Calculated properties

Crystal; Symmetry; System; Theory; Remark; Result
aqueous conversion of [La(NH2OH)(OH)(H2O)6]²⁺ (square antiprismatic, singlet, ligand bound by 1 amine N, protonated at O on N) to [La(NH2O)(H2O)6]²⁺ (dodecahedral, singlet, ligand bound by 1 O on N and 1 amine N); -; "balanced by liquid water; ligand, in any protonation state: hydroxylamine"; ωB97M-V/SMD//B3LYP-D4 with no outer waters; not checked against measurements; standard Gibbs energy change at 25 °C -4.2 kJ/mol
otherwise H-saturated Si(110) surface; -; loss peak (mostly the Si-H stretch of SiH bonded to three Si) in the infrared difference spectrum (after less before, reacting groups only, field normal to the surface, 20 cm-1 line width) of the step SiH3* → SiH* + H2(g) (at two bonded surface atoms (Ge-SiH3 and Ge-H)), computational cell 1.3 nm² in area; r2SCAN+rVV10; "not checked against measurements; the product may have lower forms"; infrared intensity lost (per cell, as that of one line of the same height) 8.3 km/mol
wurtzite GaN; P6_3mc; N(i)–B(Ga) center, Cs-symmetric defect, net charge +2; r²SCAN; -; "mean distance from N to 2 N neighbours (for the defect's N) 1.401 Å; mean distance from B to 3 N neighbours (for the defect's B) 1.460 Å; net spin moment 1 μB"
Ge(100)-(2×1), with one I on each dimer atom; -; etch step (*Ge)2(*GeI)GeI + I(g) → (*Ge)2GeI2 + *GeI• (I• breaking the Ge-Ge dimer bond), 1.28 nm² cell; r2SCAN+rVV10; "its electronic state is in doubt; without the halogen atom's spin-orbit coupling"; zero-point correction to the transition-state energy (relative to the separated reactants) -0.01 eV
amorphous In-Ga-Zn-O (In:Ga:Zn = 1:2:1); -; Ga atom (bonded to 4 O at 1.82 to 1.88 Å), defect-free, melt-quenched sample 6; r2SCAN with semicore states; "such values missed their lab check; a learned potential made the glass"; quadrupole coupling C_Q of ⁷¹Ga 15.4 MHz
amorphous In-Ga-Zn-O (In:Ga:Zn = 3:2:1); -; O atom (neighbours Ga at 1.81 Å (which has 4 O), Zn at 2.05 Å (5 O), In at 2.38 Å (6 O)), no defects, quench #2, broadening = 1 eV, energy calibrated to expt. ZnO peak; r2SCAN with a full core hole; "such values missed their lab check; a learned potential made the glass"; "onset of the O K-edge absorption (where the cross-section reaches 0.25 Mb) 531.62 eV; centroid of the O K-edge absorption (over 528 to 548 eV) 538.24 eV; peak energy of the O K-edge absorption (1st of 2 peaks) 534.9 eV; peak energy of the O K-edge absorption (2nd of 2 peaks) 545.9 eV"
rutile SnO2; P4_2/mnm; point defect Si(Sn), N↑ − N↓ equivalent to 1 μB at q = +1 and 0 μB at q = 0; HSE06 + one-dimensional multiphonon theory; "the carrier changes its orbital on the way; from an extrapolated curve; such values missed their lab check badly, and real capture can be far faster"; "direct multiphonon capture cross-section at 300 K (hole capture at charge 0) 2.7e-15 cm²; direct multiphonon capture cross-section at 150 K (hole capture at charge 0) 9.1e-16 cm²; direct multiphonon capture cross-section at 450 K (hole capture at charge 0) 4.8e-15 cm²; direct multiphonon capture coefficient at 300 K (hole capture at charge 0) 2.7e-08 cm³/s; activation energy of the capture cross-section near 300 K (hole capture at charge 0) 0.04 eV"
interstitial H near the interface of HfO2 on GaAs(110); -; 6.2 Å into the GaAs from interface 2, the lower (110) face of GaAs against HfO2, bonded to 1 As + 1 Ga at charge +1, bonded to 1 Ga at charge -1; HISS; "one site in one model; a metastable level in HSE06; its depth differs with its charge; the same calculation in HSE06 missed its lab check"; transition level above valence band of GaAs (+1/0) 1.48 eV
gaseous YH(OiPr)2; -; name: hydridodiisopropoxoyttrium; ωB97M-V without VV10//ωB97X-D3(BJ); -; dipole moment 2.80 D
amorphous gallium zinc oxide with an atomic Ga:Zn ratio of 1:2; -; "Ga atom (neighbours O at 1.85, 1.86 and 1.93 Å; H at 1.54 Å; nearest metal Ga at 3.03 Å; 1.54 Å from the defect) at an O vacancy holding one H (charge -1; as H on metal; the missing O was bonded to 1 Ga and 3 Zn; nearest metals Zn at 1.8 Å, Zn at 1.9 Å, Zn at 1.9 Å, Ga at 2.3 Å and Zn at 3.2 Å)"; r²SCAN; "such values missed their lab check; a learned potential made the glass; metals trap two of the electrons, and in HSE06 such forms are almost never as stable as charge +1"; "quadrupole coupling C_Q of ⁷¹Ga -21.4 MHz; field-gradient asymmetry η 0.85"
first intermediate in the aqueous cleavage of the Si-N bond of Si(OH)3-NHSi(OH)3 (a cluster model of silicon nitride) by HF2⁻ with NH4⁺; -; "3 further explicit waters, etchant at 1 mol/L, its parts already together, associative path; at this point: adduct"; B3LYP-D4/C-PCM; -; "Si-N distance (bond to the leaving group) 1.737 Å; Si-F distance (new bond) 1.732 Å; angle between the new bond and the bond to the leaving group 92 degrees"
gaseous LaH(NHMe)2; -; name: hydridobis(methylamido)lanthanum; G0W0@ωB97X-D3(BJ)//ωB97X-D3(BJ); not checked against measurements; "binding energy of occupied level 7 (counted from the highest, with levels of like energy grouped) 15.1 eV; binding energy of occupied level 8 (counted from the highest, with levels of like energy grouped) 15.7 eV; binding energy of occupied level 9 (counted from the highest, with levels of like energy grouped) 20.9 eV; binding energy of occupied level 10 (counted from the highest, with levels of like energy grouped) 24.1 eV; binding energy of occupied level 11 (counted from the highest, with levels of like energy grouped) 24.7 eV; binding energy of occupied level 12 (counted from the highest, with levels of like energy grouped) 25.2 eV"